DFT results

We ran HSE on CuIrTi₄ (P4/mmm) (remark: without LO-TO splitting) and found that its highest zone-center phonon is 362 cm⁻¹.

When Ca₂SSe (R3̄m) (-0.75% uniaxial strain along [0001]) is calculated with GGA-PBEsol, the volume is 24 Å³ per atom.